Calculated properties

Q: What does rev-vdW-DF2 give for the reaction CH2C(O)O* + O* → CHC(O)O* + OH* on the Ru(10-11) surface (remark: not checked against measurements)?
A: The ΔE of reaction with adsorbates at infinite separation is 0.67 eV.

Task: estimate the RPBE//rev-vdW-DF2 result for Mo(C2H5)I3* dissociation into MoI3* and C2H5* on Mo(110) (remark: this method puts whole depositions too far uphill; a bond is so stretched that an adsorbate may be little more than its pieces).
Answer: ΔE of reaction with adsorbates at infinite separation -0.36 eV